| crystal | symmetry | system | observed | method | remark | result |
|---|---|---|---|---|---|---|
| BeZn2S3 | P3m1 | (11-20) surface, 3.7 Å film | - | LAK | - | electron affinity 2.7 eV |
| Hf₃ZrSi₄Se₄ | I4mm | - | - | PBE | - | calculated band gap 0.0 eV |
| IrPtSi₂ | Pmc2₁ | (010) slab, 18.1 Å slab | - | PET-OMAD-S (machine-learned potential) | - | surface energy 2.4 J/m2 |
| Pb₃CdSeSTe₂ | P1 | - | - | PBEsol | - | volume 29 Å³/atom |
| BiScSb₂Se₂Te₄ | - | 2D form | - | PBEsol | doubtful: it includes the strain energy of another functional's geometry | energy of mixing from BiSb3Se2Te4 and BiSc3Se2Te4 as such sheets -2.749 meV/atom |
| YBiTe₃ | R3m | 2D form, 1-layer slab | - | SevenNet-0+D3(BJ) (machine-learned potential) | - | cleavage energy 0.4 J/m2 |
| NaTl-type LiZn | Fd-3m | - | a = 6.22 Å (δ'', cF16) | PBE | - | lattice constant a 6.167 Å; density 4.097 g/cm³; mean distance to the nearest neighbour 2.670 Å; shortest distance between two atoms 2.670 Å |
| CsRbCaZnBr₆ | F4̄3m | - | - | PBE | doubtful: the cell and its end members may not have kept one structure | energy of mixing from Cs2CaZnBr6 and Rb2CaZnBr6 in the Fm-3m structure 0.373 meV/atom |